DFT results

PBEsol on r2SCAN geometries run on Ru vacancy in amorphous Ru37Ta37N26, average over sites (remark: not checked against measurements; a learned potential made the glass; only 2 sites gave a value; sites were chosen for an easy hop of the host's atom) finished: migration barrier for a neighbouring Ru atom jumping into the vacancy = 1.39 eV
RPBE on r2SCAN geometries run on Ru vacancy in amorphous Ru70Ta30, average over sites (remark: not checked against measurements; a learned potential made the glass; sites were chosen for an easy hop of the host's atom) finished: migration barrier for a neighbouring Ru atom jumping into the vacancy = 0.39 eV